PbTi2O6 (C2/m) was studied in diffusion Monte Carlo on cohesion (with LDA's fixed nodes), where its DMC cohesive energy equals 5.59 eV/atom.

Within G0W0@r2SCAN, with r2SCAN's spin-orbit correction, alpha-gallium mononitride (light: 405, lifetime: 1, gap: G0W0, bands: semilocal) is found to have a calculated band-gap energy (Eg) in the PV cell of 3.50 eV. Measurements on it find a band gap of 3.4 eV (2H).

antiperovskite FLi3Se was studied in r2SCAN meta-GGA, where its enthalpy of formation equals -2.06 eV/atom.

Within r2SCAN meta-GGA, Fe3Zn5 (Cmmm) is found to have a bulk modulus B of 126 GPa.